First-principles data

r2SCAN+rVV10 predicts that interstitial Pt in As2Se3 (space group C2/m) has a Bader charge of the Pt atom (defect charge +4) of 0.19 e, a Bader charge of the Pt atom (defect charge +2) of -0.03 e, a Bader charge of the Pt atom (defect charge 0) of -0.19 e and a Bader charge of the Pt atom (defect charge -2) of -0.23 e.